Calculated properties

1. gaseous [AlF3]2, name: aluminium trifluoride dimer: binary-encounter-Bethe (BEB) theory on G0W0 levels//ωB97X-D3(BJ) (remark: not checked against measurements) total electron-impact ionization cross section at 500 eV 6.41 Å², total electron-impact ionization cross section at 1000 eV 4.09 Å²